Calculated properties

With harmonic transition-state theory on RPBE//rev-vdW-DF2, we obtain for BH₂F(ads) → BH₂(ads) + F(ads) on the Ru(0001) surface (remark: a bond is so stretched that an adsorbate may be little more than its pieces) a lg(k_fwd/s⁻¹) at 200 °C of -3.5, a lg(k_fwd/s⁻¹) at 300 °C of -0.8 and a lg(k_fwd/s⁻¹) at 400 °C of 1.2.
Calculations on the elementary step H₂O* + F* → HF* + OH* on Ir(211) with harmonic transition-state theory on r2SCAN+rVV10//rev-vdW-DF2 (remark: the same calculation in rev-vdW-DF2 missed its lab check on barriers; the saddle is mainly another motion than the bond's breaking) yield a log10 of the forward reaction rate per site in s⁻¹ at unit coverages and 200 °C of 8.0, a log10 of the forward reaction rate per site in s⁻¹ at unit coverages and 300 °C of 8.4, a log10 of the forward reaction rate per site in s⁻¹ at unit coverages and 400 °C of 8.8 and a base-10 logarithm of the per-site reverse rate constant in s⁻¹ at 300 °C and unit coverages of 9.9.
Calculations on the elementary step MoOCl₄* → MoCl₄* + O* on O-covered Mo(321) with 10.8 preadsorbed O atoms per nm² (1.11 nm² cell) with harmonic transition-state theory on optB88-vdW//rev-vdW-DF2 (remark: the same calculation in rev-vdW-DF2 missed its lab check on clean surfaces' barriers; the layer rearranges into a higher form than its reference, and a lower one may exist; it may split as it lands; the barrier may be far too high, as the top wasn't joined to the reactant; no saddle, as the path falls straight to the products; may be too fast, as any rise to the separated fragments isn't counted) yield a lg(k_fwd/s⁻¹) at 200 °C of 5.8, a lg(k_fwd/s⁻¹) at 300 °C of 6.9 and a lg(k_fwd/s⁻¹) at 400 °C of 7.8.
With harmonic transition-state theory on rev-vdW-DF2, we obtain for the reaction SiHF₂(a) → SiF₂(a) + H(a) on IrSi(011), Si termination, b < a < c axis convention (remark: this method missed its lab check on barriers; the barrier may be far too high, as the path may not begin at the reactant's lowest pose) a lg(k_fwd/s⁻¹) at 200 °C of 7.7, a lg(k_fwd/s⁻¹) at 300 °C of 8.5, a lg(k_fwd/s⁻¹) at 400 °C of 9.1 and a base-10 logarithm of the per-site reverse rate constant in s⁻¹ at 300 °C and unit coverages of 5.8.
Calculations on the fragmentation of surface-bound SiI₃OCH(CH₂N(CH₃)₂)(CH₃) into SiI₃ and 1-dimethylamino-2-propanolate (dmap) adsorbates on NiSi₂(111) with silicon termination (dmap: 1-dimethylamino-2-propoxide) with harmonic transition-state theory on optB88-vdW//rev-vdW-DF2 (remark: the same calculation in rev-vdW-DF2 missed its lab check on barriers; only an estimate, as no saddle converged) yield a lg(k_fwd/s⁻¹) at 200 °C of 12.1, a lg(k_fwd/s⁻¹) at 300 °C of 12.3, a lg(k_fwd/s⁻¹) at 400 °C of 12.4, a base-10 logarithm of the per-site reverse rate constant in s⁻¹ at 300 °C and unit coverages of 3.0 and a log10 of the reaction probability per gas-surface collision at 300 °C of 0.0.
Calculations on the reaction Mo(OH)* → Mo* + OH* on Si-terminated hexagonal MoSi2(10-11) with harmonic transition-state theory on RPBE//rev-vdW-DF2 (remark: the saddle has no imaginary mode on a rigid slab) yield a lg(k_fwd/s⁻¹) at 200 °C of 0.7, a lg(k_fwd/s⁻¹) at 300 °C of 2.6, a lg(k_fwd/s⁻¹) at 400 °C of 4.0 and a base-10 logarithm of the per-site reverse rate constant in s⁻¹ at 300 °C and unit coverages of 8.8.
With harmonic transition-state theory on r2SCAN+rVV10//rev-vdW-DF2, we obtain for the dissociation of adsorbed Al(CH₃)₂Cl into adsorbed Al(CH₃)₂ and Cl on the Al/Rh-terminated RhAl(110) surface (remark: the same calculation in rev-vdW-DF2 missed its lab check on barriers) a lg(k_fwd/s⁻¹) at 200 °C of 12.7, a lg(k_fwd/s⁻¹) at 300 °C of 12.7, a lg(k_fwd/s⁻¹) at 400 °C of 12.7, a base-10 logarithm of the per-site reverse rate constant in s⁻¹ at 300 °C and unit coverages of 11.9 and a log10 of the reaction probability per gas-surface collision at 300 °C of 0.0.
With harmonic transition-state theory on r2SCAN+rVV10//rev-vdW-DF2, we obtain for the reaction SiH* → H* + Si* on Co(0001) (remark: the same calculation in rev-vdW-DF2 missed its lab check on barriers; the saddle is mainly another motion than the bond's breaking) a lg(k_fwd/s⁻¹) at 200 °C of 8.0, a lg(k_fwd/s⁻¹) at 300 °C of 8.9, a lg(k_fwd/s⁻¹) at 400 °C of 9.6 and a base-10 logarithm of the per-site reverse rate constant in s⁻¹ at 300 °C and unit coverages of 8.1.
With harmonic transition-state theory on rev-vdW-DF2, we obtain for NHN(ads) → N₂(ads) + H(ads) on the Rh(211) surface (remark: this method missed its lab check on barriers; the barrier may be far too high, as the path may not begin at the reactant's lowest pose) a lg(k_fwd/s⁻¹) at 200 °C of 6.6, a lg(k_fwd/s⁻¹) at 300 °C of 7.9, a lg(k_fwd/s⁻¹) at 400 °C of 8.9 and a base-10 logarithm of the per-site reverse rate constant in s⁻¹ at 300 °C and unit coverages of -0.3.
With harmonic transition-state theory on rev-vdW-DF2, we obtain for the reaction H2O* → OH* + H* on Al-terminated γ-TiAl(110) (remark: this method missed its lab check on barriers) a lg(k_fwd/s⁻¹) at 200 °C of 9.9, a lg(k_fwd/s⁻¹) at 300 °C of 10.2, a lg(k_fwd/s⁻¹) at 400 °C of 10.4, a base-10 logarithm of the per-site reverse rate constant in s⁻¹ at 300 °C and unit coverages of -0.5 and a log10 of the reaction probability per gas-surface collision at 300 °C of -0.4.
Calculations on the fragmentation of surface-bound SiCl into adsorbed Cl and Si atoms on the Ni-terminated (100) facet of δ-Ni₂Si (Miller indices for b < a < c) with harmonic transition-state theory on rev-vdW-DF2 (remark: this method missed its lab check on barriers; the saddle is mainly another motion than the bond's breaking) yield a lg(k_fwd/s⁻¹) at 200 °C of 8.9, a lg(k_fwd/s⁻¹) at 300 °C of 9.5 and a lg(k_fwd/s⁻¹) at 400 °C of 9.9.
With harmonic transition-state theory on r2SCAN+rVV10//rev-vdW-DF2, we obtain for the reaction PH3* → PH2* + H* on Ni/Si-terminated NiSi(111) (remark: the same calculation in rev-vdW-DF2 missed its lab check on barriers) a lg(k_fwd/s⁻¹) at 200 °C of 10.1, a lg(k_fwd/s⁻¹) at 300 °C of 10.5, a lg(k_fwd/s⁻¹) at 400 °C of 10.8, a base-10 logarithm of the per-site reverse rate constant in s⁻¹ at 300 °C and unit coverages of 1.4 and a log10 of the reaction probability per gas-surface collision at 300 °C of 0.0.